TiAlN2 in I41/amd, Sn interstitial, chemically ordered alloy by RPBE on r2SCAN geometries (remark: not checked against measurements; a lower, disordered structure isn't counted; it pushes an atom of Al off its site) -> heat of solution of Sn from bulk tin 13.58 eV